formula; space group; case; method; result
Li₂NiGa₄; P4/mmm, no. 123; element: Li; r²SCAN; "avg. E_bind of interstitial Li 0.51 eV per atom; average Li insertion potential vs. Li metal 0.51 V; volumetric strain ΔV/V0 due to filling with Li 6.5 %; energy of the Li-filled structure relative to competing phases 68 meV per atom; absolute value of the volume change per inserted lithium atom 6.9 Å^3"
NaAcS₂; I4₁/amd, no. 141; -; HSE06; E_f -2.0 eV per atom
Mn₆BeB₂H; Fmmm, no. 69; -; r²SCAN; computed band gap 0.0 eV
CoScO₃ perovskite; -; -; r2SCAN+U; "shear elastic modulus 120 GPa; Young modulus 308 GPa"